First-principles data

Compound  System  Functional  Remark  (0/-2) charge transition level above the VBM of Si0.75Ge0.25 [eV]
Si0.75Ge0.25(110)/SiO2 interface with Si0.75Ge0.25 pseudomorphically strained to Si  Si dangling bond (backed by three Si, a centre of the Pb family) with N in place of the Si near the interface, 0.8 Å into the Si0.75Ge0.25 from interface 2  HISS  one site in one model; one charge is only metastable; the same calculation in HSE06 missed its lab check  2.18